Calculated properties

[DFT-r2SCAN] N on O's site in amorphous InGaZnO4 (cooled at 270 K/ps), charge -1, as a nitride ion, with N bonded to Ga at 1.88 Å, Ga at 1.89 Å, Zn at 1.98 Å, In at 2.14 Å (remark: a learned potential made the glass): maximum harmonic wavenumber ν̃_max of the defect atoms, host held fixed = 736 cm-1, Bader charge q_Bader of that N = -1.61 e
[scalar-relativistic LDA] an isolated pair of neutral Mg and V atoms, lowest electronic state found, head-on collision, by centre-of-mass energy (remark: not checked against measurements): closest-approach distance at 1000 eV = 0.4197 Å, closest-approach distance at 3000 eV = 0.2677 Å
[rev-vdW-DF2] adsorbed CH₃CCH on the Si-terminated (011) facet of IrSi (axes chosen so that b < a < c) (remark: this method missed its lab check on binding energies): adsorption free energy in the harmonic approximation at 200 °C and 10 Pa = -0.78 eV, adsorption free energy in the harmonic approximation at 300 °C and 10 Pa = -0.51 eV, adsorption free energy in the harmonic approximation at 400 °C and 10 Pa = -0.24 eV
[transition-state theory on ωB97M(2)//PBE0-D3(BJ)] gas-phase reaction HfCp2Me2 + H2O → HfCp2Me(OH) + CH4 (remark: not checked against measurements; the barrier from the reactants' complex may be much higher): log10 of the pseudo-first-order rate constant in s⁻¹ at 100 Pa of co-reactant and 200 °C = -2.9, log10 of the pseudo-first-order rate constant in s⁻¹ at 100 Pa of co-reactant and 300 °C = -2.1, log10 of the pseudo-first-order rate constant in s⁻¹ at 100 Pa of co-reactant and 400 °C = -1.6
[PBE0-D3(BJ)] the gas-phase reaction In(iPr-amd)3 + H2O → In(OH)(iPr-amd)2 + HiPr-amd, iPr-amd: N,N'-diisopropylacetamidinato: transition-state imaginary wavenumber (magnitude) = 200 cm-1, transition-state O-H bond length (bond being broken) = 1.108 Å, transition-state In-N bond length (bond being broken) = 3.114 Å, interatomic distance between nitrogen and hydrogen in the transition state, for the bond that forms = 1.381 Å, interatomic distance between indium and oxygen in the transition state, for the bond that forms = 2.272 Å
[rev-vdW-DF2] hydroxylated m-HfO₂(1̄11) surface (OH coverage: 2.3 nm⁻² terminal, 2.3 nm⁻² bridging), band of the antisymmetric C-H stretch of CH3 bonded to Si (mixed with the antisymmetric C-H stretch of CH3 bonded to N; 5 modes per cell) at the reacting site after the step O-H* + SiMe2(NMe2)2 → O-SiMe2(NMe2)* + HNMe2, 1.3 nm² surface cell (remark: not checked against measurements; the product may have lower forms): infrared intensity I_⊥ (per cell, field perpendicular to the surface plane) = 12 km/mol
[RPBE//r²SCAN+rVV10] Si0.5Ge0.5(100)-(2×1), with one Cl on each dimer atom, etch step (*Ge)(*Si)(*SiCl)GeCl + HCl(g) → (*Ge)(*Si)GeCl2 + *SiHCl (HCl breaking the Ge-Si dimer bond), at the Ge that starts bonded to Cl at 2.16, Si at 2.41, Si at 2.47 and Ge at 2.44 Å, whose 2.47 Å bond breaks, 1.22 nm² cell (remark: not checked against measurements; one random arrangement of the alloy): pre-reaction adsorption energy (negative = favorable) = 0.04 eV, reaction energy from separated reactants to product = 1.02 eV
[ωB97M-V with measured sublimation enthalpies] reaction Ru(EtCp)(dmpd)(g) + 2 CH3OH(g) → Ru(s) + 7 C2H4(g) + 2 CO(g), dmpd: 2,4-dimethylpentadienyl (remark: this method missed its lab check): reaction enthalpy ΔH at T = 298 K = 4.14 eV
[CCSD(T)//ωB97X-D3(BJ)] the gas-phase abstraction Si(CH3)3(N(CH3)2) + H → Si(CH2)(CH3)2(N(CH3)2) + H2: enthalpy change of the reaction at 298 K = -13.7 kJ/mol
[DFT (LDA)] ZrO₂:Ce (Pca2₁, Ce on 12.5% of cation sites), (111) epitaxial film, +2% biaxial strain, alloy modeled by one Zr₂₈Ce₄O₆₄ SQS (remark: not checked against measurements): ε_r^S (static, mean) = 30.6, static dielectric constant normal to the film at fixed strain = 29.3, ⟨ε_∞⟩ = 5.80, static dielectric constant along the long a axis at fixed strain = 24.6, constant-strain static dielectric constant, b-axis component = 31.8, static k value along the polar c axis at fixed strain = 35.3
[DFT-HSE06] monoclinic As2Se3 (P21/c), C on Se's site, on the 4e site with 2 As neighbours at a mean 2.41 Å (remark: a lower state may be missing): (2-/0) charge transition level above the VBM = 1.69 eV, (2-/0) charge transition level below the CBM = 0.37 eV
[PBEsol + dilute-defect thermodynamics] tetragonal pentamolybdenum trisilicide (I4/mcm), Moᵢ, most favourable hollow-site position identified, excluding dumbbell configurations (remark: not checked against measurements): E_f^eff (300 °C, stoichiometric) = 6.19 eV, apparent activation energy of defect formation at 300 °C for a 0.2 at.% Mo excess = 5.69 eV, apparent activation energy of defect formation at 300 °C for a 0.2 at.% Si excess = 6.71 eV